Simulation summary

crystal & system & method & remark & polar metal displacement d_M along the metal–oxygen chain at reaction coordinate s = 0.04 Å [Å] & polar metal displacement d_M along the metal–oxygen chain at reaction coordinate s = 0.07 Å [Å] & polar metal displacement d_M along the metal–oxygen chain at reaction coordinate s = 0.12 Å [Å] & polar metal displacement d_M along the metal–oxygen chain at reaction coordinate s = 0.18 Å [Å] & polar metal displacement d_M along the metal–oxygen chain at reaction coordinate s = 0.23 Å [Å] \\
\hline
an NbOI2-type monolayer of NbOI2 & at -2% strain along the halogen-bridged axis with the other axis held, uniform polarization reversal at fixed lattice, s is the path length over all atoms & r2SCAN+rVV10 & not checked against measurements & 0.10 & 0.08 & 0.05 & 0.01 & 0.00 \\